DFT results

Crystal & Space group & Theory & Result \\
\hline
hexagonal Ba1 Bi1 Na1 & P$\bar{6}$2m, hexagonal & r2SCAN and r2SCAN+rVV10 & clamped-ion dielectric permittivity ε(∞) 9.52; ε$_{0}$ − ε$_{∞}$ 7.34; index of refraction 3.09; Δn 0.043; reflectivity below the band gap 0.261; electronic polarizability 19.3 Å³ per formula unit \\
monoclinic La5 O12 Ta2 & C2/m, monoclinic & r2SCAN and HSE06 & clamped-ion dielectric permittivity ε(∞) 4.51; ε$_{0}$ − ε$_{∞}$ 13.9; index of refraction 2.12; Δn 0.429; reflectivity below the band gap 0.130; electronic polarizability 38.3 Å³ per formula unit \\
monoclinic B2 Cu2 S3 Se1 & C2, monoclinic & HSE06 & clamped-ion dielectric permittivity ε(∞) 7.16; index of refraction 2.68; Δn 0.068; reflectivity below the band gap 0.208; electronic polarizability 18.9 Å³ per formula unit \\
tetragonal Cu2 Ga1 In1 Te4 & I$\bar{4}$2m, tetragonal & r2SCAN and r2SCAN+rVV10 & clamped-ion dielectric permittivity ε(∞) 12.1; ε$_{0}$ − ε$_{∞}$ 2.05; index of refraction 3.48; Δn 0.102; reflectivity below the band gap 0.306; electronic polarizability 42.6 Å³ per formula unit \\
monoclinic Ag1 Ba1 La1 Te3 & P2$_{1}$/m, monoclinic & r2SCAN and r2SCAN+rVV10 & clamped-ion dielectric permittivity ε(∞) 7.10; ε$_{0}$ − ε$_{∞}$ 6.47; index of refraction 2.67; Δn 0.181; reflectivity below the band gap 0.206; electronic polarizability 34.2 Å³ per formula unit \\
orthorhombic B1 Pr1 S3 & Pna2$_{1}$, orthorhombic & HSE06 & clamped-ion dielectric permittivity ε(∞) 5.80; index of refraction 2.41; Δn 0.111; reflectivity below the band gap 0.171; electronic polarizability 15.3 Å³ per formula unit \\
Fe2Se3S & Pm & HSE06 & clamped-ion dielectric permittivity ε(∞) 11.9; index of refraction 3.45; Δn 0.535; reflectivity below the band gap 0.303; electronic polarizability 17.6 Å³ per formula unit \\
luzonite-type InGa$_{3}$As$_{4}$ & - & r2SCAN and r2SCAN+rVV10 & clamped-ion dielectric permittivity ε(∞) 12.0; ε$_{0}$ − ε$_{∞}$ 2.25; index of refraction 3.47; Δn 0.000; reflectivity below the band gap 0.305; electronic polarizability 35.8 Å³ per formula unit \\
monoclinic P2 Pd1 S6 & C2, monoclinic & r2SCAN and r2SCAN+rVV10 & clamped-ion dielectric permittivity ε(∞) 10.9; ε$_{0}$ − ε$_{∞}$ 1.31; index of refraction 3.31; Δn 1.188; reflectivity below the band gap 0.287; electronic polarizability 34.4 Å³ per formula unit \\
monoclinic Ba5 Cr5 O14 & C2/m, monoclinic & HSE06 & clamped-ion dielectric permittivity ε(∞) 4.33; index of refraction 2.08; Δn 0.146; reflectivity below the band gap 0.123; electronic polarizability 42.8 Å³ per formula unit \\
orthorhombic Ba2 In1 Sb1 Te5 & Pnma, orthorhombic & r2SCAN and r2SCAN+rVV10 & clamped-ion dielectric permittivity ε(∞) 10.3; ε$_{0}$ − ε$_{∞}$ 28.3; index of refraction 3.21; Δn 0.606; reflectivity below the band gap 0.275; electronic polarizability 58.7 Å³ per formula unit \\
rhombohedral Lu1 Rb1 Se2 & R$\bar{3}$m, rhombohedral & r2SCAN and r2SCAN+rVV10 & clamped-ion dielectric permittivity ε(∞) 5.05; ε$_{0}$ − ε$_{∞}$ 5.81; index of refraction 2.25; Δn 0.260; reflectivity below the band gap 0.148; electronic polarizability 15.8 Å³ per formula unit \\